According to r2SCAN+rVV10, a Hf atom (in HfI3; bonded to 3 I, and to 3 F of the surface) of reacted HfI4 (split into HfI3 (on F) and I (on Hf)) on fluorinated (-111) surface of monoclinic HfO2 with 18.3 F atoms per nm² (adsorbed at a surface density of 0.76 × 10¹⁴ per cm²) (remark: the surface is metastable, as it has a lower form; other products may be lower) has a bond length Hf-I of 2.69 Å, a shortest bond length Hf-F (to the surface) of 2.15 Å, a longest bond length Hf-F (to the surface) of 2.25 Å and a height above the adsorbate-free surface's top heavy atom of 1.3 Å.